First-principles data

At the rev-vdW-DF2 level, the reaction ZrBr4* → ZrBr3* + Br* on Si-terminated ZrSi2(021) (axes c < a < b) (remark: this method missed its lab check) shows an activation barrier relative to the adsorbed reactant of 0.31 eV and an energy of the activated complex relative to the reactant in the gas phase of -1.44 eV. At the PBEsol on rescaled r2SCAN geometries level, a boron interstitial (B_i) in wolfram (W) (Im-3m) (most favorable site, B 6-fold coordinated to W, μ_B referenced to B2H6 consumed and H2 formed) (remark: the same calculation in r2SCAN missed its lab check on heats of solution) shows an energy of solution ΔE_sol (ZPE not included) of 2.24 eV and a solution energy including r2SCAN zero-point energy of 1.95 eV. At the ωB97M-V//r2SCAN+rVV10 level, the reaction O-H* + HfCl4 → O-HfCl3* + HCl on OH-terminated amorphous InGaZnO4 (6.9 OH nm⁻²) (1.16 nm² periodic slab model) (remark: not checked against measurements; one patch of a glass that a learned potential made; the slab has a lower form) shows a ΔE, separated reactants → adsorbed products of -1.94 eV, a reaction energy including product desorption, relative to the separated reactants of -1.53 eV and an energy required to desorb the gaseous product of 0.41 eV. At the B2GP-PLYP-D3(BJ)//ωB97X-D3(BJ) level, the gas-phase ion-pair formation e⁻ + Te(SiMe3)F → Te(SiMe3)⁺ + F⁻ + e⁻ (remark: not checked against measurements) shows a thermodynamic threshold energy at 0 K of 7.89 eV. According to PBE0-D3(BJ)//ωB97X-D3(BJ), the gas-phase dissociative ionization e⁻ + RhCl(OH) → Rh(OH) + Cl⁺ + 2 e⁻ (remark: not checked against measurements) has a thermodynamic threshold energy at 0 K of 16.55 eV. At the PBEsol + Landauer transport level, the Sc-decorated (10-11)[1-210] symmetric tilt grain boundary in hcp Ru (taking the place of ruthenium atoms, 2.53 solute atoms per square nanometre) (remark: the same calculation in r2SCAN missed its lab check on pure metals' clean boundaries; may not be converged) shows an added area-specific resistance vs. the undoped boundary of 0.212 fΩ m², a RA product of 0.495 fΩ m², a 1 − T̄ (T̄ = mean electron transmission probability) of 44.4 % and a Landauer conductance per unit area of 0.8975 ×10¹⁵ S/m². At the DFT (PBEsol) level, the band of the twist of CH2 bonded to two C (mixed with the twist of CH2 bonded to C and Si; one mode per cell) at the reacting site after the step Si-H* + Si(nPr)Cl3 → Si-Si(nPr)Cl2* + HCl on (2×1)-reconstructed Si(100) surface with each dimer atom capped by a single H (slab model with a cell area of 1.2 nm²) (remark: not checked against measurements; the product may have lower forms; rough, from few k-points) shows an in-plane infrared intensity I_x + I_y per cell of 1.7 km/mol. According to rev-vdW-DF2, the reaction Rh(C2H4)2(acac)* → Rh(CH3C(O)CHC(CH2)O)(C2H4)2* + H* on Rh(211) (acac: acetylacetonate) (remark: this method puts whole depositions too far uphill) has a reaction energy for separately adsorbed reactants and products of -1.35 eV. At the r2SCAN+rVV10 level, polar o-phase (Pca21) Hf0.5Zr0.5O2 containing uncompensated O vacancies at a site concentration of 1.56% (film orientation (111), biaxial strain -2%, alloy model: one Hf16Zr16O63 SQS, domain state: single, tensor axes: 1 = long axis, 3 = P direction from the fluorite reference) (remark: not checked against measurements) shows a piezoelectric modulus d33,f of a laterally clamped film along the surface normal of -3.80 pm/V. According to hybrid DFT (HSE06), a carbon-for-oxygen substitution (C_O) in hafnium(IV) oxide (HfO2) (Pca21) (4a site, nearest neighbours 4 Hf + 3 O, d_avg = 2.33 Å) (remark: this charge state isn't settled) has a closest carbon–oxygen distance, charge state +1 of 1.44 angstrom, a magnitude of the C displacement from its lattice site for defect charge +1 of 0.45 angstrom, a closest carbon–hafnium distance, charge state -1 of 2.13 angstrom, a magnitude of the C displacement from its lattice site for defect charge -1 of 0.10 angstrom, a closest carbon–hafnium distance, charge state -2 of 2.07 angstrom and a magnitude of the C displacement from its lattice site for defect charge -2 of 0.05 angstrom. According to DFT (r2SCAN), a Si dangling bond (backed by three O) with P in place of the Si near the interface of nitrided SiO2 on Si(001) (5.9 Å from interface 1 on the amorphous SiO2 side) (remark: one site in one model; shallow levels aren't counted) has a defect charge stable across the Si bandgap of 0.00 e. According to PBE0-D3(BJ), the gas-phase reaction CH3CH2OH → CH2OH + CH3 (remark: not checked against measurements) has a ΔH_298K of reaction of 353.0 kJ mol⁻¹ and a reaction entropy at 298 K and 1 bar of 165 J/(mol K).